Computed values

With r2SCAN+D3, we obtain for ZrCl3 (P63/mcm, No. 193) a spin moment of Zr of 0.10 μB.